DFT results

Compound & Symmetry & Case & Theory & Remark & Cell volume per atom [A^3/atom] \\
\hline
Sb₃Se₂ & No. 166 & -2.4% isotropic strain within the (0001) plane & DFT-HSE06 & - & 27 \\
Cd₄S₂SeTe & No. 82 & - & optB88-vdW & - & 29 \\
Ga₅AlAs₄N₂ & No. 156 & - & DFT-r2SCAN & - & 19 \\
In₂Ga₂P₃Sb & No. 38 & - & DFT-HSE06 & - & 25 \\
NbTaRuC & No. 187 & - & DFT-r2SCAN & - & 14 \\
Ga2PSb & Pmc21 & - & DFT-r2SCAN & - & 24 \\
PdAuAgIn & No. 119 & - & r2SCAN-L & - & 18 \\
BaSrPdAg & No. 38 & -1% isotropic strain within the (001) plane & r2SCAN+SOC & - & 31 \\
WAu₂Ag & No. 123 & - & r2SCAN+SOC & - & 17 \\
Pd5Pt & P4/mmm & - & HSEsol & doubtful: it relaxed to a cell whose proportions differ from the given one's by over 8% & 14 \\
In2Se2BrI & Cm & - & PET-OMat-S+D3(BJ) (machine-learned potential) & - & 32 \\
FeCu₂Ga₄ & No. 139 & -2% isotropic strain within the (100) plane & DFT-PBEsol & - & 13 \\
Ta₂Cu & No. 69 & - & DFT-HSE06 & - & 16 \\
Ba₂LiCu & No. 123 & - & PET-MAD-S 1.6 (machine-learned potential) & - & 35 \\
Mg4Pt3AuAlGa & P1 & - & DFT-HSE06 & - & 18 \\
Al₄PN₃ & No. 221 & - & TM & - & 10 \\